Compound; Symmetry; Case; Functional; Remark; Result
Cl/Ge(100)-(2×1) with Cl-Ge-Ge-Cl dimers; -; "etch step (*Ge)2GeCl2 + HF(g) → (*Ge)GeCl2F + *GeH (HF breaking the Ge-Ge back bond; once the site has reacted with 1 Cl2), 1.28 nm² supercell"; r²SCAN+rVV10; includes the strain of a crowded layer; outward dipole moment of the cell with the products adsorbed, relative to the unreacted surface 0.02 e Å
bare Ir(111); -; "C atom (bonded to 3 H and C; C-C 1.51 Å; one of 2 alike) of intact adsorbed Ir(acac)3, coverage 0.63 per nm²"; PBEsol ΔSCF on r²SCAN+rVV10 geometries; not checked against measurements; core-level C 1s binding-energy shift (relative to C bonded to 3 H and C in gaseous Ir(acac)3, after adding the adsorbate-free surface's work function) -0.61 eV
Ru(0001) with a quarter monolayer of atomic oxygen adsorbed at hcp hollows in a (2×2) arrangement; -; "Zn atom (in CH3Zn; bonded to C, and to 3 Ru of the surface) of reacted ZnMe2 (split into CH3Zn (on Ru) and CH3 (on Ru)), areal coverage of 0.99 per square nanometer"; RPBE ΔSCF on r²SCAN+rVV10 geometries; "its lab check passed, but had no case like this; its calibration, in a metal, may not carry over; other products may be lower"; EB(Zn 2p3/2) (EF = 0, calibrated to one experimental line) 1021.09 eV
the reaction PtCl2(CO)2* → PtCl2(CO)* + CO* on Si-terminated PtSi(011) (axes b < a < c) precovered with 2.5 H per nm²; -; 1.58 nm² cell; RPBE//rev-vdW-DF2; "a lower path, on which other bonds change too, may exist; the clean surface's value is doubtful"; change in transition-state energy from the clean surface, with both energies relative to the gas 0.30 eV
Si2H6(ads) → 2 SiH3(ads) on Mo(110) with 3.6 preadsorbed Br atoms per nm²; -; 1.12 nm² surface supercell; optB88-vdW//rev-vdW-DF2; "the same calculation in rev-vdW-DF2 missed its lab check on clean surfaces' barriers; an adsorbed state may be short-lived; the barrier may be far too high, as the path may not begin at the reactant's lowest pose; only an estimate, as no saddle converged"; ETS − E(separately adsorbed products) 0.70 eV
V; Im-3m; F trapped at a vacancy, F next to 5 V, including the vacancy's formation, F taken from HF with release of H2; r2SCAN meta-GGA; "not checked against measurements; run without spin, though r2SCAN would give the crystal moments"; "heat of solution without zero-point correction 1.64 eV; heat of solution with zero-point correction 1.58 eV"
aqueous reaction Zr(OH)3-NH2 + F⁻ (Zr–N cleavage, cluster model of an oxidized Zr nitride surface); -; microsolvated by 3 extra waters, 1 mol/L etchant, metal binds the entering ligand first; LC-ωPBE-D3(BJ)/SMD//B3LYP-D4; "this method missed its lab check; includes the metal's uptake of water; the metal may hold too few waters"; Gibbs free energy of the first transition state (Zr-F bond formation) relative to the separated reactants at 25 °C -45.3 kJ/mol
amorphous multicomponent oxide with In, Ga and Zn cations in a mole ratio of 1:2:1; -; O atom (neighbours Ga at 1.84 Å (which has 4 O), Zn at 2.01 Å (4 O), In at 2.11 Å (6 O), In at 2.59 Å (7 O)), no defects, quench #7, broadening = 1 eV, energy calibrated to expt. ZnO peak; r²SCAN with half a core hole; "not checked against measurements; a learned potential made the glass"; "oxygen K-edge photoabsorption cross section at peak 1 of 2 1.12 Mb; O K-edge absorption cross section at the 2nd of 2 peaks 1.14 Mb"
clean AlSb (110); -; "reaction Ga(C2H5)3(g) → Ga(C2H5)2* + C2H5* (dissociative adsorption; Ga(C2H5)2 goes to the Sb atom and C2H5 to the Al atom) at two bonded surface atoms (bare Al and bare Sb), surface cell area 1.61 nm²"; RPBE//r²SCAN+rVV10; not checked against measurements; "adsorption energy prior to reaction, negative for binding 0.24 eV; energy of reaction, from isolated reactants to product -0.46 eV"
amorphous In-Zn oxide (In:Zn = 1:1); -; O atom (bonded to 3 In and 1 Zn at 2.02 to 2.44 Å), defect-free, quenched sample 7; LAK on r²SCAN geometries; "such values missed their lab check; a learned potential made the glass"; oxygen-17 quadrupolar coupling C_Q 2.71 MHz
bare RuAl(110); -; ordered monolayer of the carboxylic acid C7H5F9O2 (R-COOH → RCOO* + ½ H2, R = 1H,1H,2H,2H-perfluorohexyl), 3.19 molecules per nm², 2 per cell; rev-vdW-DF2; "this kind of calculation missed its lab check; r2SCAN+rVV10's magnetism here may be an artefact; such tilts were far too large"; average cant angle of the tails, measured from the surface normal 41 °
amorphous multicomponent oxide with In, Ga and Zn cations in a mole ratio of 5:1:6; -; "O atom (bonded to 4 Zn; 3.66 Å from the defect) at interstitial H (charge -1; as a hydroxyl; nearest metals Zn at 2.2 Å, Zn at 2.4 Å, In at 2.5 Å, Zn at 2.7 Å and In at 2.7 Å)"; r2SCAN meta-GGA; "not checked against measurements; a learned potential made the glass; it may ionize in a larger cell; metals trap two of the electrons, and in HSE06 such forms are almost never as stable as charge +1; without the cell's charged background, about 0.2 eV higher per unit of positive charge; with the core hole its sign may differ"; "initial-state O 1s binding energy relative to the average for oxygen in the defect-free film -0.30 eV; initial-state oxygen 1s core-electron binding energy minus that of the same atom without the defect -0.17 eV"
amorphous In-Zn-O with In:Zn = 2:1; -; "O atom (bonded to 3 In and 1 Zn; 3.99 Å from the defect) at an O vacancy (charge 0; the missing O was bonded to 3 In and 1 Zn; nearest metals Zn at 1.8 Å, In at 1.8 Å, In at 2.5 Å, In at 2.7 Å and Zn at 3.8 Å)"; LAK on r²SCAN geometries; "such values missed their lab check; a learned potential made the glass"; oxygen-17 quadrupolar coupling C_Q 3.03 MHz
clean hexagonal La2O3(0001); -; "etch step *OH + *OH → *O + H2O(g) (H2O forming from OH and a neighbouring OH; once the site has reacted with 2 HCl), 1.20 nm² supercell"; rev-vdW-DF2//r²SCAN+rVV10; "not checked against measurements; other bonds change too; the initial surface may have a lower form"; "reaction energy (products separated) 1.26 eV; reaction energy to the pre-desorption adsorbed state 0.60 eV"
H-covered Si(111); -; reaction GeH3(g) + H* → GeH4(g) (abstraction by a radical) at a surface Si atom, surface cell area 1.15 nm²; rev-vdW-DF2//r²SCAN+rVV10; "r2SCAN+rVV10 missed its lab check on barriers; a barrierless path may exist"; "activation energy from the adsorbed state 0.03 eV; energy of the transition state above the separated reactants -0.18 eV; ΔE‡_rev (adsorbed products) 0.24 eV; max(Ej − Ei) over all states i and later states j of the reaction path, including the desorbed state 0.17 eV"
amorphous InGaZnO4; -; "O atom (bonded to 2 Ga and 1 Zn; 2.92 Å from the defect) at an O vacancy (charge +2; the missing O was bonded to 4 Zn; nearest metals Zn at 2.3 Å, Zn at 2.4 Å, Zn at 2.4 Å, Zn at 3.3 Å and Zn at 3.4 Å)"; r2SCAN meta-GGA; "such values missed their lab check; a learned potential made the glass"; "oxygen-17 quadrupolar coupling C_Q 4.97 MHz; quadrupolar asymmetry parameter ηQ 0.65"
an extra Sb atom in amorphous La2O3; -; charge +2, Fermi level at mid-gap, mean over cells' lowest sites; r2SCAN meta-GGA; "not checked against measurements; a learned potential made the glass; the glass settled further in some cells"; "solution energy with respect to elemental bulk Sb 0.26 eV; solution energy relative to a free Sb atom -2.28 eV"
Sr-doped antipolar orthorhombic Pbca Hf0.5Zr0.5O2 with 6.25% Sr on the cation sites and 3.12% charge-compensating O vacancies on the O sites; -; on a (001) polar-phase template at +2% epitaxial strain, in its own energetically favored orientation, one Hf15Zr15Sr2O62 quasirandom configuration; HSE06 on r²SCAN+rVV10 geometries; not checked against measurements; energy difference from the polar Pca2_1 film, E − E_film(Pca2_1) -26.4 meV per formula unit
Si2CN4; Aea2; Nb on C's site; HSE06 hybrid DFT; -; "d_min(Nb–N), q = -3 1.82 Å; Nb displacement from the ideal lattice site, charge state -3 1.29 Å"
anatase-type TiO2 with a clean exposed (101) plane; -; ordered monolayer of the thiol C6H5F9S (R-SH → RS* + H*, R = 1H,1H,2H,2H-perfluorohexyl, H* on a surface anion), coverage 3.45 molecules nm⁻², 2 per surface cell; optB88-vdW on rev-vdW-DF2 geometries; "this kind of calculation missed its lab check; such changes were mostly too negative; protons moved, so the layer isn't quite the equation's product"; work function shift ΔΦ on coating (vacuum-level step, excluding band bending) -0.55 eV
alpha-quartz SiO2; P3221; Ga on Si's site next to P on Si's site, in its lowest form at each charge; HSE06 hybrid DFT; not checked against measurements; "relaxation volume in charge state 0 0.1 Å3; slope of the defect formation energy versus biaxial strain in the (001) plane (tensile positive) for charge state 0 -3 meV/%; lowest slope of formation energy vs. tensile strain among defect orientations, uniaxial stress along [100], charge 0 -24 meV/%; maximum ∂E_form/∂ε over orientations, uniaxial tension along [100] with lateral relaxation, charge state 0 27 meV/%"
LaCl3(10-10); -; reaction La* + N2H4(g) → La(N2H4)* at a top La atom (originally bonded to 8 Cl), 1.96 nm² cell; rev-vdW-DF2//r²SCAN+rVV10; not checked against measurements; ligand-uptake reaction energy -1.17 eV
amorphous multicomponent oxide with In, Ga and Zn cations in a mole ratio of 4:2:3; -; "In atom (bonded to 4 O and 1 H; to 4 O without the defect; 2.03 Å from the defect) at an O vacancy holding one H (charge -1; as H on metal; the missing O was bonded to 2 In and 2 Zn; nearest metals In at 1.7 Å, In at 2.1 Å, Zn at 2.3 Å, Zn at 2.3 Å and In at 3.2 Å)"; HSE06 on r²SCAN geometries; "such values missed their lab check, which had only other elements; a learned potential made the glass; metals trap two of the electrons, and in HSE06 such forms are almost never as stable as charge +1"; nuclear quadrupole interaction constant C_Q(¹¹⁵In) -365 MHz
zinc-blende GaAs; F-43m; Mg on Ga's site next to N on As's site, charge -1; r2SCAN meta-GGA; -; "average net Bader charge of 3 gallium atoms at a distance of 2.5 Å from the defect centre 0.88 e; average net Bader charge of 3 arsenic atoms at a distance of 3.3 Å from the defect centre -0.90 e; average net Bader charge of 5 arsenic atoms at a distance of 4.0 Å from the defect centre -0.68 e; average net Bader charge of 5 gallium atoms at a distance of 4.3 Å from the defect centre 0.65 e; average net Bader charge of 3 arsenic atoms at a distance of 4.7 Å from the defect centre -0.68 e"
SiCl3OCH3* ⟶ SiCl2OCH3* + Cl* on the Si-terminated ZrSi2(021) surface (c < a < b); -; -; harmonic transition-state theory on optB88-vdW//rev-vdW-DF2; "the same calculation in rev-vdW-DF2 missed its lab check on barriers; the saddle is mainly another motion than the bond's breaking"; "log10 of the reverse rate constant in s⁻¹ at 300 °C, per site at unit coverages -5.5; log₁₀ of the surface reaction probability per collision from the gas phase at 300 °C -3.0"
HfZrO4; Cmmm; interstitial Pt; DD-RSH-CAM; "a further charge may be stable; a lower state may be missing; the carriers may be the host's own; a charge may not be stable; this method missed its lab check"; lower limit of the stable charge states -4 e
the reaction Ni(iPr-amd)2* → Ni(iPr-amd)* + iPr-amd* on Al/Ni-terminated NiAl(110) precovered with 8.5 H per nm²; -; 1.64 nm² cell, iPr-amd: N,N'-diisopropylacetamidinate; harmonic transition-state theory on RPBE//rev-vdW-DF2; "the barrier may be far too high, as the path may not begin at the reactant's lowest pose; the surface itself rearranges; any barrier to entering the layer is left out; DFT didn't follow the whole path; may be too fast, as any rise to the separated fragments isn't counted"; log10 γ (reaction probability per gas-phase collision with the surface, no blocking by the layer, 300 °C) -27.6
RhSi; Pnma; V_Si–C complex, vacancy creation plus C insertion beside 5 Rh, CH4 dissociating to supply C and give off H2, removed Si at the pure element's chemical potential; r2SCAN meta-GGA; not checked against measurements; "heat of solution without zero-point correction 5.56 eV; heat of solution with zero-point correction 4.96 eV"
oxygen vacancy with incorporated sulfur near the interface between amorphous La2O3 and the amorphous SiO2 beneath it; -; in the amorphous La2O3, 1.8 Å away from interface 1; HSE06 hybrid DFT; "one site in one model; the defect moves or rebonds away from this site; its depth differs with its charge; this method missed its lab check"; Fermi contact coupling of 139La at the atom carrying the most spin, charge state +5 164.1 MHz
gaseous SnCl4(NCMe); -; name: (acetonitrile)tetrachlorotin; G0W0@ωB97X-D3(BJ)//ωB97X-D3(BJ); not checked against measurements; "electron binding energy of occupied level 14, numbered downward from the highest with degenerate levels taken together 26.1 eV; electron binding energy of occupied level 15, numbered downward from the highest with degenerate levels taken together 29.9 eV"
amorphous In2O3; -; "O atom (bonded to 4 In; 3.86 Å from the defect) at interstitial H (charge -1; as a hydroxyl; nearest metals In at 2.6 Å, In at 2.7 Å, In at 2.7 Å, In at 2.9 Å and In at 2.9 Å)"; HSE06 on r²SCAN geometries; "such values missed their lab check; a learned potential made the glass; metals trap two of the electrons, and in HSE06 such forms are almost never as stable as charge +1; includes a lasting rearrangement of the glass"; oxygen-17 quadrupolar coupling C_Q 1.51 MHz
CH3 on Al-terminated Ni2Al3(10-11); -; -; rev-vdW-DF2; this method missed its lab check; "ΔE_ads (negative for stable adsorption) -2.63 eV; reaction energy of formation from gaseous CH4 and gaseous H2 -0.17 eV"